DFT results

With r2SCAN+rVV10, we obtain for Cr₂GaC MAX phase an electronic DOS in a window of about ±0.2 eV centered on the Fermi energy of 0.701 states/eV per atom.